Simulation summary

Calculations on a Zn atom (bonded to 5 O; 2.94 Å from the defect) at an O vacancy holding one H (charge +1; as H on metal; the missing O was bonded to 3 In; nearest metals In at 2.0 Å, In at 2.3 Å, In at 2.3 Å, Zn at 3.0 Å and In at 3.4 Å) in a-In-Zn-O (cation ratio In:Zn = 5:1) with LAK on r2SCAN geometries (remark: such values missed their lab check; a learned potential made the glass) yield a quadrupole coupling C_Q of ⁶⁷Zn of 13.6 MHz.
Calculations on the Al_Mo substitutional defect at the (114) symmetric [1-10]-tilt grain boundary in C11b MoSi₂ (one solute atom per 0.81 nm²) with DFT-r2SCAN (remark: not checked against measurements; the host has moments that may be an artifact; the fracture surfaces are metastable) yield a free-surface segregation energy from a substitutional site in bulk MoSi2 (negative if bound) (solute at its most stable site on either fracture surface) of -3.49 eV.
Calculations on the etch step NF3(g) → F (on 1 Zn) + F (on 2 Zn) + NF (on 1 O), with the surface's Zn-O formed, and Zn-O parted (NF3 breaking its N-F bond) on adsorbate-free wurtzite-type ZnO(10-10) (1.34 nm² cell) with transition-state theory on RPBE//r2SCAN+rVV10 (remark: not checked against measurements; a lower path may exist) yield a log10 of the rate of crossing the barrier in s⁻¹ (from the gas at 1 Torr, per free site, 25 °C) of -8.4, a log10 of the rate of crossing the barrier in s⁻¹ (from the gas at 1 Torr, per free site, 250 °C) of -3.9 and a log10 of the rate of crossing the barrier in s⁻¹ (from the gas at 1 Torr, per free site, 600 °C) of -1.3.
Calculations on an O atom (bonded to 4 In; 3.26 Å from the defect) at interstitial H (charge -1; as H on metal; nearest metals In at 1.8 Å, Zn at 2.7 Å, In at 2.9 Å, In at 3.3 Å and Ga at 3.3 Å) in a-In–Ga–Zn–O with cation ratio In:Ga:Zn = 10:1:1 with DFT-r2SCAN (remark: not checked against measurements; a learned potential made the glass; the structure isn't a minimum in HSE06; usually not the lowest form at this charge; without the cell's charged background, about 0.2 eV higher per unit of positive charge; with the core hole its sign may differ) yield an initial-state O 1s binding-energy shift (relative to its element's mean in the defect-free film) of 0.12 eV and an initial-state O 1s binding-energy shift (relative to the same atom without the defect) of 0.02 eV.
With DFT (LDA), we obtain for Ti-site-substituted SrTiO₃ in the perovskite structure (5 Hf per 8 f.u.) (one quasi-random cell, stress-free, space group P1, pseudocubic axes a ≤ b ≤ c) (remark: the same calculation in r2SCAN+rVV10 missed its lab check; the cell is polar, so this may be a frozen ferroelectric's response; omits the quantum motion that keeps real SrTiO3 non-polar) a soft-mode frequency along a of 157 cm-1.
Calculations on Mn impurity at the (20-21) symmetric tilt boundary with [1-210] tilt axis in hexagonal close-packed Ru (substituting for Ru 1.2 Å from the boundary plane, one solute atom per 0.72 nm²) with DFT-r2SCAN (remark: this method missed its lab check) yield a segregation energy from a substitutional site in bulk Ru (negative if bound) of -0.10 eV.
Calculations on the reaction C3H7* → H* + C3H6(g) (β-hydride elimination; the group's β H atom goes to the Si atom that bore the alkyl) at the two atoms of one dimer (Si-C3H7 and Si-H) on otherwise H-covered Si(001)-2×1 (2.36 nm² cell) with RPBE//r2SCAN+rVV10 (remark: not checked against measurements) yield an activation barrier of 3.17 eV and a reverse barrier (from the adsorbed products) of 2.19 eV.
Calculations on a C atom (in C3H8AlO2; bonded to H, O and 2 C) of the adsorbed product of the step O-AlMe(OiPr)* + H2O → O-Al(OH)(OiPr)* + CH4 (earlier: AlMe2(OiPr) monomer binds at O-H and loses Me as CH4) on hydroxylated α-Al₂O₃(0001) (15.3 bridging OH/nm²) (coverage 0.73 per nm²) with HSE06 ΔSCF on r2SCAN+rVV10 geometries (remark: not checked against measurements; the product may have lower forms) yield a core-level C 1s binding-energy shift (relative to C bonded to H, O and 2 C in gaseous AlMe2(OiPr)) of -1.61 eV.
Calculations on an extra Ir atom in amorphous sp²-bonded BN (mean over cells' lowest sites) with PBEsol on r2SCAN geometries (remark: not checked against measurements; the glass is a bond-switching model; the guest binds to a flaw of the glass in some cells) yield a transition level above valence band (+1/0) of 0.51 eV and a transition level above valence band (0/-1) of 0.91 eV.
With r2SCAN+rVV10, we obtain for Y-doped tetragonal (P42/nmc) HfO₂ with Y on 6.25% of cation sites and compensating vacancies on 1.56% of O sites (clamped to the polar phase's (111) plane at -3% biaxial strain, in its own lowest orientation, one quasi-random Hf30Y2O63 cell) (remark: the tetragonal cell is distorted, and is tetragonal only on average) a mean bond length of Hf of 2.118 Å.
With a mean-field microkinetic model on optB88-vdW//rev-vdW-DF2 (worse than guessing on published processes), we obtain for thermal ALD of CuAl on Al/Cu-terminated η2-CuAl(001) (axes b < c < a) from [Cu(iPr-amd)]2, then AlH3(N(CH3)3) (doses: 10 Pa for 2 s then 100 Pa for 10 s, with 5 s purges, iPr-amd: N,N'-diisopropylacetamidinate) (remark: this model missed its lab check; growth from the precursor alone may be false; the precursor already loosens a ligand as it lands; the model has no sink for the precursor's carbon, so any that stays limits growth; the cycles deposit an excess of the co-reactant's metal, off the film's composition, with solid AlN favoured; the co-reactant alone keeps depositing its own metal) a net Al growth per cycle (300 °C) of 6.5e+06 atoms/nm², a net Cu growth per cycle (300 °C) of 2.7 atoms/nm², a net Al growth per cycle (400 °C) of 1.1e+07 atoms/nm² and a net Cu growth per cycle (400 °C) of 3.1 atoms/nm².
With PW6B95-D3(BJ)//ωB97X-D3(BJ), we obtain for the gas-phase formation of RuH₂(O)F₂ and SiH₃F from RuH(O)F₃ and SiH₄ via ligand exchange (remark: not checked against measurements; a species has a lower, rearranged form) a reaction enthalpy at 298 K of -158.7 kJ/mol.
With DFT-r2SCAN, we obtain for vacancy-mediated Sb diffusion in cubic HfC in Fm-3m, No. 225 (on C's site, paired with a vacancy of C) a Bader charge of Sb (at the transition state) of -0.58 e, a magnetic moment of Sb (at the transition state) of 0 μB, a relaxation volume (at the transition state) of 29.2 Å³, a shortest Sb-C distance (at the transition state) of 2.11 Å and a shortest Sb-Hf distance (at the transition state) of 2.59 Å.
With r2SCAN+rVV10, we obtain for a single Ta adatom at a B step (with a triangular microfacet) of Al(111) (remark: this method missed its lab check on metal adatoms; the adatom is metastable, as it's lower once it enters or rearranges the surface; the adatom is partly embedded, or the surface buckles under it) an adsorption energy at the step's foot, from the free atom (negative if bound) of -6.041 eV.
Calculations on an O atom (bonded to 2 Si at 1.63 Å and 1 Hf at 2.79 Å; 4.2 Å from the defect's centre; 1.7 Å into the amorphous SiO2 from the interface) at an O vacancy (charge +2; 0.6 Å into the amorphous SiO2 from the interface) in a stack of m-HfO₂(001) on a-SiO₂ with HSE06 ΔSCF (remark: atoms' shifts narrowly missed their lab check; one small model of the interface) yield a core-level O 1s binding-energy shift (relative to the same atom without the defect) of 2.47 eV.
Calculations on a S–Sr defect pair (S_O–Sr_Hf) in monoclinic HfO₂ (charge -1, spin 1/2, on the O site with 3 Hf at a mean 2.08 Å, about C1 symmetry, nucleus: O with 3 Hf at 2.09 to 2.15 Å, 2.56 Å from the atom with the most spin) with DFT-HSE06 (remark: this charge is never the stable one; the sign means little, as η is near 1) yield a quadrupole coupling eQVzz/h of ¹⁷O of 1.44 MHz and a field-gradient asymmetry η of 0.97.